DFT results

Crystal  Space group  System  Theory  Remark  Result
AlTiN$_{2}$  I4$_{1}$/amd, No. 141  vacancy-assisted diffusion of substitutional nickel on nitrogen sites, an ordered alloy  HSE06 on r²SCAN geometries  not checked against measurements; a hybrid on so coarse a k-mesh is unreliable in a metal; activation energies built on it missed their lab check  activation energy for migration in three dimensions 3.59 eV
Ti$_{5}$Si$_{3}$  P6$_{3}$/mcm, No. 193  native titanium interstitial  DFT (r2SCAN)  this method missed its lab check on diffusion in compounds; its lowest form is Ti on Si's site plus Si interstitial; uses lower magnetic states in which it wasn't relaxed  migration barrier along c 0.57 eV; Q∥c (formation plus migration), stoichiometric crystal at 300 °C 3.32 eV; migration energy along c, referenced to the lowest-energy metastable state on the migration path 0.37 eV
Ti$_{2}$CN  I4$_{1}$/amd, No. 141  vacancy-assisted diffusion of substitutional tungsten on titanium sites, an ordered alloy  optB86b-vdW on r²SCAN geometries  not checked against measurements; activation energies built on it missed their lab check  migration barrier E$_{m}$ (∥ [100]) 4.80 eV; upper-bound activation energy for migration in three dimensions 5.44 eV; highest saddle-point energy for solute jumps, relative to the most stable solute–vacancy pair 4.80 eV
sinoite (Si$_{2}$N$_{2}$O)  -  interstitial ruthenium diffusion, path: the lowest for long-range travel along one line, charge +1  DFT (PBEsol)  not checked against measurements  migration energy 0.59 eV
β-Ga$_{2}$O$_{3}$  -  interstitial boron diffusion, path: the lowest for long-range travel along one line, charge +3  DFT (PBEsol)  not checked against measurements  migration energy 1.04 eV
V2AlC  P63/mmc  Ru migration by the vacancy mechanism, on Al's site, paired with a vacancy of Al  PBEsol on r²SCAN geometries  not checked against measurements; activation energies built on it missed their lab check  migration barrier within the (001) plane 1.11 eV; highest saddle-point energy for solute jumps, relative to the most stable solute–vacancy pair 1.11 eV
Ni adatom on Ni-terminated δ-Ni2Si(100)  -  ideal cut, lowest-energy termination  RPBE  the same calculation in r2SCAN missed its lab check on pure metals' adatoms  energy barrier to migration parallel to [010] 1.03 eV; E$_{f}$ + E$_{m}$, diffusion ∥ [010], stoichiometric, 300 °C 1.35 eV; E$_{TS}$ − E(lowest metastable state) on the migration path along [010] 0.43 eV
NiSi$_{2}$  Fm-3m, No. 225  vacancy-assisted diffusion of substitutional arsenic on silicon sites, path: the lowest for long-range travel  DFT (PBEsol)  not checked against measurements  migration energy 1.32 eV; volume of migration, defined as +∂E$_{m}$/∂p 2.5 Å³; dE_m/dε for in-plane biaxial strain, (001) plane (ε > 0 in tension, min. over orientations) -38 meV/%; dE_m/dε for in-plane biaxial strain, (001) plane (ε > 0 in tension, max. over orientations) 21 meV/%; min. dE_m/dε over orientations (uniaxial stress ∥ [100], tensile ε > 0) -24 meV/%; maximum strain derivative of the migration barrier over orientations, uniaxial stress along [100] (tensile strain positive) 10 meV/%
HfN  Fm-3m, No. 225  vacancy-mediated zinc diffusion, on Hf's site, paired with a vacancy of Hf  PBEsol on r²SCAN geometries  not checked against measurements; activation energies built on it missed their lab check  activation energy for migration in three dimensions 3.92 eV; highest saddle-point energy for solute jumps, relative to the most stable solute–vacancy pair 0.59 eV
AlPt  P2$_{1}$3, No. 198  V_Pt-V_Al divacancy  DFT (r2SCAN)  this method missed its lab check on diffusion in compounds; a lower path may exist  migration energy 1.21 eV; activation energy for diffusion (formation + migration), stoichiometric crystal at 300 °C 4.11 eV
TiRu  Pm-3m, No. 221  vacancy-mediated tungsten diffusion, on Ti's site, paired with a vacancy of Ti  DFT (r2SCAN)  not checked against measurements; activation energies built on it missed their lab check  activation energy for migration in three dimensions 3.84 eV; highest saddle-point energy for solute jumps, relative to the most stable solute–vacancy pair 3.84 eV
Ru  P6$_{3}$/mmc, No. 194  vacancy-mediated nickel diffusion, on Ru's site, paired with a vacancy of Ru  PBEsol on r²SCAN geometries  not checked against measurements  activation energy for migration in three dimensions 2.11 eV; highest saddle-point energy for solute jumps, relative to the most stable solute–vacancy pair 1.78 eV; vacancy–solute binding energy, positive for attraction 0.15 eV
diffusion of the interstitial H along the Σ3 (111)[1-10] symmetric tilt grain boundary in CsCl-type IrAl  -  -  DFT (PBEsol)  not checked against measurements  [1-10] migration barrier 0.78 eV; [11-2] migration barrier 0.78 eV; excess migration barrier over bulk for the easiest direction 0.23 eV; migration barrier in the easiest direction minus the bulk's, plus the segregation energy -1.29 eV
LuAl$_{2}$  Fd-3m, No. 227  aluminum vacancy  RPBE  the same calculation in r2SCAN missed its lab check on diffusion in compounds  migration energy 0.70 eV; activation energy for diffusion (formation + migration), stoichiometric crystal at 300 °C 2.16 eV
diffusion of the interstitial H along the Σ13 (510)[001] symmetric tilt grain boundary in rock-salt TiN  -  -  DFT (PBEsol)  not checked against measurements  [001] migration barrier 0.90 eV
diffusion of the Si vacancy along the coincidence interface of B20 CoSi(001) with Ti-terminated TiN(111)  -  matched at 6:15 surface cells, rotated by 0°, TiN strained by 1.5% and -2.4%  RPBE  the same calculation in r2SCAN missed its lab check; an idealized interface; not relaxed in its magnetic state; the interface was relaxed in a higher electronic state  [100] migration barrier 1.39 eV; [010] migration barrier 1.49 eV; excess migration barrier over bulk for the easiest direction 0.47 eV; migration barrier in the easiest direction minus the bulk's, plus the segregation energy -0.33 eV
TaSi$_{2}$  P6$_{2}$22, No. 180  vacancy-mediated zinc diffusion, on Si's site, paired with a vacancy of Si  optB86b-vdW on r²SCAN geometries  not checked against measurements; activation energies built on it missed their lab check  migration barrier within the (001) plane 0.73 eV; upper-bound activation energy for migration in three dimensions 0.81 eV; highest saddle-point energy for solute jumps, relative to the most stable solute–vacancy pair 0.73 eV
GaN  -  interstitial silver diffusion, path: the lowest for long-range travel within one plane, charge +1  DFT (r2SCAN)  not checked against measurements  migration energy 0.31 eV
HfO2  Pca21  Mg migration by the interstitial mechanism, path: the lowest for long-range travel along one line, charge +2  DFT (PBEsol)  not checked against measurements  migration energy 2.23 eV; volume of migration, defined as +∂E$_{m}$/∂p -1.0 Å³; dE_m/dε for in-plane biaxial strain, (001) plane (ε > 0 in tension) 20 meV/%; dE_m/dε (uniaxial stress ∥ [100], tensile ε > 0) -9 meV/%
m-ZrO$_{2}$  -  interstitial hydrogen diffusion, path: the lowest for long-range travel within one plane, charge +1  hybrid DFT (HSE06)  not checked against measurements  migration energy 0.48 eV
Hf  P63/mmc  Co migration by the vacancy mechanism, on Hf's site, paired with a vacancy of Hf  DFT (r2SCAN)  not checked against measurements; a lower path may be missing; may be too low, as another hop didn't converge  migration barrier within the (001) plane 0.88 eV; highest saddle-point energy for solute jumps, relative to the most stable solute–vacancy pair 0.88 eV
cubic diamond (C)  -  interstitial oxygen diffusion, path: the lowest for long-range travel, charge 0  DFT (r2SCAN)  -  migration energy 3.04 eV
CaSi2  R-3m  Ca vacancy  RPBE  the same calculation in r2SCAN missed its lab check on diffusion in compounds  activation energy for migration within the ab plane 1.11 eV; sum of defect formation energy and basal-plane migration barrier, stoichiometric crystal at 300 °C 1.92 eV
Mo  -  vacancy-assisted diffusion of substitutional palladium on molybdenum sites, path: the lowest for long-range travel  DFT (PBEsol)  -  migration energy 1.29 eV
CoSi$_{2}$  Fm-3m, No. 225  interstitial copper diffusion  PBEsol on r²SCAN geometries  not checked against measurements; a lower, disordered structure isn't counted  activation energy for migration in three dimensions 2.95 eV; highest saddle-point energy along the Cu diffusion path relative to bulk Cu 3.47 eV; relative energy of the true interstitial configuration, referenced to the most stable configuration with the atom on a host site 0.26 eV; diffusion barrier between interstitial sites, excluding paths that rest on a host atom's site 4.02 eV
AlLi  Fd-3m, No. 227  Al_Li-V_Li pair  DFT (PBEsol)  the same calculation in r2SCAN missed its lab check on diffusion in compounds  migration energy 0.18 eV
diffusion of the Ti vacancy along the coincidence interface of C54 TiSi2(001) with Ru(0001)  -  matched at 1:3 surface cells, rotated by 29.9°, Ru strained by 2% and 1.4%, with a the shortest axis and c the longest  DFT (PBEsol)  the same calculation in r2SCAN missed its lab check; an idealized interface  [110] migration barrier 2.42 eV; in-plane migration barrier perpendicular to [110] 2.55 eV; excess migration barrier over bulk for the easiest direction -1.42 eV; migration barrier in the easiest direction minus the bulk's, plus the segregation energy -2.52 eV
diffusion of the Ru vacancy along the coincidence interface of RuAl(110) with Ta-terminated WC-type TaN(0001)  -  matched at 6:10 surface cells, rotated by 24.7°, TaN strained by 1.6% and -0.5%  RPBE  the same calculation in r2SCAN missed its lab check; an idealized interface  [001] migration barrier 1.88 eV; [1-10] migration barrier 1.88 eV; excess migration barrier over bulk for the easiest direction -0.08 eV; migration barrier in the easiest direction minus the bulk's, plus the segregation energy -0.31 eV
MoSi$_{2}$  I4/mmm, No. 139  vacancy-mediated silver diffusion, on Si's site, paired with a vacancy of Si  optB86b-vdW on r²SCAN geometries  not checked against measurements; activation energies built on it missed their lab check  migration barrier within the (001) plane 0.60 eV; upper-bound activation energy for migration in three dimensions 1.58 eV; highest saddle-point energy for solute jumps, relative to the most stable solute–vacancy pair 0.13 eV
Al  Fm-3m, No. 225  vacancy, in a larger cell of 256 sites  DFT (PBEsol)  the same calculation in r2SCAN missed its lab check on diffusion in compounds, but not in pure metals  migration energy 0.63 eV
single Si adatom on B20 RhSi(100) with mixed Rh/Si termination  -  ideal cut, lowest-energy termination  RPBE  the same calculation in r2SCAN missed its lab check on pure metals' adatoms  hopping barrier in the faster of two perpendicular in-plane directions 0.42 eV; activation energy of diffusion, formation plus migration (along the faster of two perpendicular surface axes, stoichiometric crystal at 300 °C) 1.50 eV; migration energy barrier ΔE$_{m}$ for the slower of two perpendicular axes in the surface plane 0.55 eV; activation energy of diffusion, formation plus migration (along the slower of two perpendicular surface axes, stoichiometric crystal at 300 °C) 1.63 eV; migration barrier counted from the lowest metastable state on its path (along the slower of two perpendicular surface axes) 0.41 eV
Ti  P6$_{3}$/mmc, No. 194  vacancy-mediated aluminum diffusion, on Ti's site, paired with a vacancy of Ti  DFT (r2SCAN)  not checked against measurements  migration barrier within the (001) plane 0.97 eV; upper-bound activation energy for migration in three dimensions 1.17 eV; highest saddle-point energy for solute jumps, relative to the most stable solute–vacancy pair 0.97 eV; vacancy–solute binding energy, positive for attraction 0.02 eV